Computed values

| Compound | Symmetry | Case | Functional | Result | lab value |
|---|---|---|---|---|---|
| ordered BaZr₀.₅Ti₀.₅O₃ | No. 225 | -2% biaxial strain in the (001) plane | HSE03 | theoretical lowest direct band-gap energy E_dir 3.681 eV | - |
| In3GaAl4O12 | R3 | - | SevenNet-l3i5 (machine-learned potential) | enthalpy of formation -2.26 eV atom⁻¹ | - |
| TlAlH₄ | No. 140 | +3% biaxial strain in the (001) plane | PW91 | strain energy per atom 3.226 meV/atom; average in-plane stress (σxx + σyy)/2 (tensile > 0) 1.637 GPa | - |
| CsCl-type TiFe | - | - | GGA-PBEsol | D_calc 6.969 g/cm^3; mean nearest-neighbour (NN) spacing 2.523 Å; unit-cell edge length a 2.913 Å; mean bond length between the Fe site and its 8 nearest neighbours 2.523 Å | density 6.5 g/cm³ (298 K, as-cast), a = 2.976 Å (superlattice lines not definitely detectable, X-ray diffraction) |
| Hf4WC5 | R-3m | -1% biaxial strain in the (0001) plane | GGA-PBE | DOS near EF (about ±0.2 eV) 0.182 states/eV per atom | - |
| moissanite-6H (silicon carbide) | - | started as P63mc (form 2) | GFN1-xTB (tight binding) | energy relative to the P63mc (form 1) phase 3.53 meV/atom | - |
| ordered BaHf₀.₅Zr₀.₅O₃ | No. 123 | - | MACE-MPA-0 (machine-learned potential) | shear modulus (VRH average) 90.93 GPa; Hill Young's modulus EH 228.0 GPa; stiffness matrix element C11 293.6 GPa; stiffness matrix element C12 85.04 GPa; stiffness matrix element C13 84.54 GPa; stiffness matrix element C33 292.9 GPa | - |
| ordered FeGe₀.₂₅Si₀.₇₅ | No. 146 | +1% biaxial strain in the (0001) plane | GGA-PBEsol | strain energy per atom 3.141 meV/atom; average in-plane stress (σxx + σyy)/2 (tensile > 0) 4.491 GPa | - |